Computed values

We ran r2SCAN+rVV10 on the etch step (*O)3SiF + HF(g) → (*O)2SiF2 + *OH (HF breaking the Si-O back bond) on (101)-oriented SiO2 in the alpha-cristobalite phase with 4.9 surface F atoms per nm² (cell area 1.63 nm²) (remark: charges from the smooth valence density) and found that its AIM atomic charge of the reacting Si at the TS geometry is 3.27 e, its AIM atomic charge of the reacting O at the TS geometry is -1.55 e, its AIM atomic charge of the reacting F at the TS geometry is -0.79 e and its AIM atomic charge of the reacting H at the TS geometry is 0.70 e.
We ran harmonic transition-state theory on RPBE//rev-vdW-DF2 on the H-elimination step cyclo[CH(O)CHCHCHCH]* → cyclo[CCHCH(O)CHCH]* + H* on an Ru(10-11) slab and found that its log10 of the forward rate coefficient in s⁻¹ at 200 °C is 8.2, its log10 of the forward rate coefficient in s⁻¹ at 300 °C is 9.1, its log10 of the forward rate coefficient in s⁻¹ at 400 °C is 9.7 and its log10 of the site-normalized backward rate constant in s⁻¹ at unit coverages, 300 °C is 7.4.
We ran r2SCAN ΔSCF on r2SCAN+rVV10 geometries on a surface Si atom (bonded to F and 2 Si, and to O of the adsorbate; 1.4 Å below the adsorbate-free surface's top heavy atom; one of 2 alike) beside reacted N2O (split into N2 (with no bond to the surface) and O (on Si)) on Si(100)-(2×1) with two F atoms per dimer, one at each end (surface coverage 0.85 nm⁻²) (remark: other products may be lower) and found that its BE(Si 2p3/2) relative to E_vac of the surface prior to adsorption (single-line experimental calibration) is 107.51 eV, its EB(Si 2p3/2) − EB(substrate Si 2p3/2) is 1.97 eV, its initial-state contribution to the Si 2p3/2 core-level shift relative to the substrate peak is 1.09 eV and its ΔBE_final(Si 2p3/2) vs. substrate peak is 0.88 eV.
We ran r2SCAN+rVV10//rev-vdW-DF2 on the reaction Ti(N(CH3)2)3* → Ti(N(CH3)2)2* + N(CH3)2* on Si-terminated C49-TiSi2(021) (axes a < c < b) (remark: the same calculation in rev-vdW-DF2 missed its lab check) and found that its reaction barrier measured from the adsorbed reactant is 0.20 eV.
We ran hybrid DFT (HSE06) on interstitial Mo in zinc-blende aluminum arsenide [F-43m] and found that its shortest Mo–Al bond length, q = +2 is 2.56 angstrom, its shortest Mo–Al bond length, q = +1 is 2.54 angstrom and its shortest Mo–Al bond length, q = 0 is 2.53 angstrom.
When HCl on the clean Ta-terminated (0001) surface of θ-TaN (adsorbed without dissociation, 1.12/nm²) is calculated with rev-vdW-DF2 (remark: the same calculation in r2SCAN+rVV10 missed its lab check; the surface is metastable, as it has a lower form; at best metastable, as a reacted form is lower in r2SCAN+rVV10), the adsorption energy (negative if bound) is -0.32 eV.
When one N2 molecule in methyl-terminated OSG (SiCOH) with Me/Si ≈ 0.67 (Si27C18O45H54 cell) (most stable site in a single supercell, center 3.12 Å from the nearest unperturbed host atom, shortest guest–host distance d(N–H) = 2.66 Å) is calculated with r2SCAN on r2SCAN+rVV10 geometries (remark: not checked against measurements; the glass is a bond-switching model), the E_sol (vs. free gas, < 0 if bound) is -0.07 eV.
We ran harmonic transition-state theory on RPBE//rev-vdW-DF2 on the surface reaction SiHI3* → SiI3* + H* on the Si-terminated IrSi(011) surface (axes b < a < c) (remark: the path may rise further; it probably has a faster way to split; only an estimate, as no saddle converged; a reactant or product has no intact minimum; further bonds break past the saddle) and found that its log10 of the site-normalized backward rate constant in s⁻¹ at unit coverages, 300 °C is 1.2.
When an O vacancy holding two H in amorphous Ga-Zn oxide (Ga:Zn = 2:1) (mean over sites) is calculated with DFT (r2SCAN) (remark: a learned potential made the glass; not checked against measurements), the reaction energy of H2 gas with the vacancy to fill it, per H atom, charge 0 empty and 0 filled, Fermi level at the conduction band edge (CBM), negative if favorable is 0.04 eV and the reaction energy of H2 gas with the vacancy to fill it, per H atom, charge +2 empty and 0 filled, Fermi level at the conduction band edge (CBM), negative if favorable is -0.19 eV.
We ran HSE06 ΔSCF on r2SCAN+rVV10 geometries on a surface Ga atom (bonded to 6 O; 3.2 Å below the surface's top heavy atom; one of 4 alike) of (010)-oriented β-Ga2O3 with a hydroxylated surface (terminal OH: 5.8 × 10¹⁴ cm⁻², bridging OH: 5.8 × 10¹⁴ cm⁻²) (remark: its lab check passed, but had no case like this; its calibration, in a metal, may not carry over) and found that its Ga 2p3/2 ionization potential (IP, relative to vacuum, aligned to one experimental line) is 1122.67 eV.
We ran r2SCAN+rVV10 on polar orthorhombic (Pca21) HfO2 with Pb on 3.12% of the cation sites and compensating vacancies on 1.56% of the O sites (at zero stress, single quasirandom Hf31PbO63 supercell without domain walls, tensor axes: 1 long axis, 3 along P (P = 0 in fluorite)) (remark: not checked against measurements) and found that its e33 piezoelectric coefficient is -1.33 C m⁻², its e31 piezoelectric coefficient is -1.59 C m⁻², its e32 piezoelectric coefficient is -1.56 C m⁻², its e15 piezoelectric coefficient is -0.23 C m⁻² and its e24 piezoelectric coefficient is 0.61 C m⁻².
When the reaction Si-C + HF → Si-F + H-C of one molecule with one Si-C bond in amorphous SiOCN with 11% H (modelled as Si40O40N18C10H14) (at one 1.86 Å bond picked as typical, with the attacked Si bonded to 2 O, 1 N and 1 C, and the leaving C to 2 H and 2 Si at angles of 109°, 110° and 112° to the bond) is calculated with PBE0-D3(BJ) on r2SCAN+rVV10 geometries (remark: the glass is a bond-switching model), the calculated zone-center band gap of the bare supercell before adding the molecule is 6.46 eV, the calculated Γ-point band gap of the supercell in the pre-reaction complex is 6.47 eV, the calculated Eg(Γ) at the transition state is 6.46 eV and the calculated Γ-point band gap of the product supercell is 6.49 eV.
We ran CCSD(T)//ωB97X-D3(BJ) on the gas-phase ligand exchange GaF3 + BH3 → GaHF2 + BH2F (remark: not checked against measurements; its basis overbinds saddles with such heavy atoms, so the barrier is probably too low) and found that its ΔHTS (298 K, singlet, step 2 of 2, vs. separated reactants) is -96.1 kJ mol⁻¹.
We ran HISS on Ni at a substitutional site in diamond (carbon) (net magnetization 2 μB (q = 0), 3 μB (q = -1)) (remark: the spin is unsure; such values missed their lab check) and found that its reorganisation energy λ for q = 0, starting at the q = -1 equilibrium geometry is 0.21 eV, its HR factor, q = 0, starting at the q = -1 geometry is 4.2, its effective vibrational energy ħΩ of the charge 0 state along the 0/-1 configuration coordinate is 49 meV, its reorganisation energy λ for q = -1, starting at the q = 0 equilibrium geometry is 0.22 eV, its HR factor, q = -1, starting at the q = 0 geometry is 4.4 and its effective vibrational energy ħΩ of the charge -1 state along the 0/-1 configuration coordinate is 51 meV.
When one Ar atom in amorphous TiO2 (at one cell's bottleneck, in a ring of 5 Ti and 5 O atoms, centred 1.62 Å from the nearest atom of the undisturbed glass, closest contact Ar to O 2.44 Å) is calculated with r2SCAN+rVV10 (remark: not checked against measurements; a learned potential made the glass; bonds of the glass change), the permeation activation energy EP (maximum along the most favorable pathway through the glass, measured from the free gas) is 3.62 eV, the diffusion barrier (highest point on the lowest-barrier path through the glass, relative to the lowest-energy site) is 3.24 eV and the zero-point vibrational energy correction to the permeation barrier height is 0.04 eV.
When an O atom (neighbours Ga at 1.82 Å (which has 4 O), In at 2.05 Å (5 O), In at 2.22 Å (7 O); 2.52 Å from the defect) at an O vacancy holding two H (charge 0; as two H on metals; the missing O was bonded to 1 In and 2 Ga; nearest metals Ga at 1.8 Å, In at 2.2 Å, Ga at 2.5 Å, Ga at 2.9 Å and Ga at 3.5 Å) in amorphous In-Ga oxide (In:Ga = 3:1) is calculated with HSE06 on r2SCAN geometries (remark: such values missed their lab check; a learned potential made the glass), the ¹⁷O C_Q is 5.92 MHz and the quadrupole asymmetry parameter η is 0.11.
We ran ωB97M-V//ωB97X-D3(BJ) on the gas-phase dissociative ionization e⁻ + HfF3(NMe2) → HfF3 + NMe2⁺ + 2 e⁻ (remark: not checked against measurements; a ground state's spin is unsure; the ion is taken intact, though it has a lower isomer) and found that its minimum energy thermochemically required for the reaction at 0 K is 12.95 eV.
When the gas-phase reaction CoCp2 + NH3 → CoCp(NH2) + CpH is calculated with CCSD(T)//PBE0-D3(BJ) (remark: not checked against measurements; a ground state's spin is unsure; a large T1 diagnostic), the molar enthalpy of reaction, Δ_rH_m, at 298 K is 180.7 kJ mol⁻¹.
We ran r2SCAN on HSE06 geometries on As on N's site next to a vacancy of N in wurtzite GaN [P63mc] (charge 0, spin 1/2, about Cs symmetry, nucleus: Ga with 4 N at 1.92 to 1.94 Å, 6.19 Å from the atom with the most spin) (remark: the isotropic part lacks core polarization; in a test radical the isotropic part was over 25% off the all-electron value) and found that its ⁶⁹Ga isotropic hyperfine coupling is 64.4 MHz and its Ga-69 dipolar hyperfine constant A_dip (A∥ = A_iso + 2A_dip) is 5.32 MHz.
We ran DFT (PBEsol) on a (100) superlattice of rutile TiO2 and GeO2 (7 and 1 cation planes in turn, stress-free, space group P2/m, the ideal rutile cell's axes, single domain at 0 K and fixed strain) (remark: the same calculation in r2SCAN+rVV10 missed its lab check; undoped rutile TiO2 comes out much too soft) and found that its static relative permittivity εr (lowest principal value) is 91.3, its intermediate principal static relative permittivity is 153 and its maximum principal static relative permittivity is 700.
When the gas-phase electron-impact dissociative ionization Bi(NH2)3 + e⁻ → NH2⁺ + Bi(NH2)2 + 2e⁻ is calculated with B2GP-PLYP-D3(BJ)//ωB97X-D3(BJ) (remark: not checked against measurements), the minimum energy thermochemically required for the reaction at 0 K is 13.55 eV.
When atomic Cl adsorbed on bare 4H-SiC(11-20) (coverage of 0.93 nm⁻²) is calculated with r2SCAN+rVV10, the net atoms-in-molecules (Bader) charge on the adsorbate is -0.80 e, the VL shift upon adsorption is 0.17 eV and the absolute Hirshfeld spin moment of the adsorbate is 0.00 Bohr magnetons.
When C on Se's site in free-standing monolayer 1T-ZrSe2 is calculated with r2SCAN+rVV10+SOC (remark: depends on the cell's size; a carrier spreads over the cell; such values missed their lab check), the transition level ε(2+/0) measured from the VBM is -0.35 eV, the transition level ε(2+/0) measured down from the CBM is 1.04 eV, the CTL (+2/0) w.r.t. vacuum is -6.19 eV, the transition level ε(0/2−) measured from the VBM is 0.27 eV, the transition level ε(0/2−) measured down from the CBM is 0.42 eV and the CTL (0/-2) w.r.t. vacuum is -5.56 eV.
When gaseous SiEt2Cl2⁺ (doublet, cation of: dichlorodiethylsilane) is calculated with ωB97X-D3(BJ), the highest Hirshfeld spin population on one ethyl ligand is 0.64 and the Hirshfeld spin population on each Cl atom is 0.06.
When H2PO4⁻-assisted hydrolysis of the Si–N bond in Si(NH2)2F-NHSiH3 (a silicon nitride cluster model) in aqueous solution (3 additional explicit water molecules, 1 M etchant, associative mechanism) is calculated with LC-ωPBE-D3(BJ)/SMD//B3LYP-D4 (remark: this method missed its lab check), the Gibbs energy change ΔG for forming the prereaction complex from the separated reactants at 25 °C is 10.4 kJ mol⁻¹, the ΔG‡(TS1) vs. separated reactants (Si–O formation, 25 °C) is 37.6 kJ mol⁻¹, the relative Gibbs energy of intermediate 1 (adduct, 25 °C, separated reactants = 0) is 18.5 kJ mol⁻¹, the G_rel of intermediate 2 (adduct, 25 °C, reference: reactants at infinite separation) is 4.6 kJ mol⁻¹, the Gibbs free energy change for forming the third intermediate (adduct) from the isolated reactants at 25 °C is -40.3 kJ mol⁻¹ and the Gibbs free energy change at 25 °C from the separated reactants to transition state 4 (H-transfer step) is -36.5 kJ mol⁻¹.
When the antiphase boundary on (110) in BAs [F-43m] (after sliding sideways from the ideal structure, with 10×10²⁰ free holes per cm³) is calculated with HSE06 on r2SCAN geometries (remark: not checked against measurements; the cell has little or no gap), the planar fault energy is 322 mJ/m².
When interstitial Ar in zircon-type ZrSiO4 is calculated with hybrid DFT (HSE06) (remark: the guest may have taken a host atom's site; this charge state isn't settled), the shortest Ar–Zr bond length, q = +2 is 2.52 angstrom.
We ran r2SCAN ΔSCF on a Zn atom (with a share of the trapped electrons; neighbours O at 1.93, 2.01 and 2.04 Å; nearest metal Zn at 2.47 Å; 2.51 Å from the defect) at interstitial H (charge -1; as a hydroxyl; nearest metals Ga at 2.3 Å, Zn at 2.4 Å, Zn at 2.5 Å, Ga at 2.6 Å and In at 2.8 Å) in amorphous oxide with a metal composition of In:Ga:Zn = 1:1:2 (remark: not checked against measurements; a learned potential made the glass; metals trap two of the electrons, and in HSE06 such forms are almost never as stable as charge +1; includes a lasting rearrangement of the glass; without the cell's charged background, about 0.2 eV higher per unit of positive charge) and found that its Zn 2p core-level shift (CLS) from the mean Zn binding energy in the pristine film is 0.01 eV.
We ran DFT (r2SCAN) on Ru at an Zr site in a-ZrB2 (mean value over the sites sampled) (remark: a learned potential made the glass) and found that its electrons lost by Ru according to Bader charge analysis is -0.17 e, its volume assigned to ruthenium by Bader partitioning of the charge density is 16.8 Å3, its magnetic moment of Ru is 0.0 Bohr magnetons and its shortest interatomic distance from Ru is 2.21 angstrom.
When an O atom (bonded to 4 In; 3.97 Å from the defect) at interstitial H (charge -1; as H on metal; nearest metals In at 1.9 Å, In at 2.0 Å, In at 2.9 Å, In at 3.1 Å and In at 3.1 Å) in In2O3 in the amorphous state is calculated with LAK on r2SCAN geometries (remark: such values missed their lab check; a learned potential made the glass; usually not the lowest form at this charge), the ¹⁷O C_Q is -1.49 MHz.
We ran DFT (r2SCAN) on an O atom (bonded to 1 In, 1 Ga and 1 Zn; 2.49 Å from the defect) at an O vacancy holding two H (charge 0; as two H on metals; the missing O was bonded to 1 Ga and 2 Zn; nearest metals Zn at 1.7 Å, Ga at 2.2 Å, Zn at 2.6 Å, Zn at 3.3 Å and Ga at 3.7 Å) in a-InGaZnO4 at a low density of 5.53 g/cm³ (remark: such values missed their lab check; a learned potential made the glass; includes a lasting rearrangement of the glass) and found that its ¹⁷O C_Q is 5.61 MHz and its quadrupole asymmetry parameter η is 0.36.
When the gas-phase reaction In(NEt2)3 → InH(NEt2)2 + EtN=CHMe is calculated with transition-state theory on r2SCAN-D4//PBE0-D3(BJ) (remark: not checked against measurements), the log10 of the high-pressure-limit rate constant in s⁻¹ at 200 °C is -1.5, the log10 of the high-pressure-limit rate constant in s⁻¹ at 300 °C is 1.1 and the log10 of the high-pressure-limit rate constant in s⁻¹ at 400 °C is 2.9.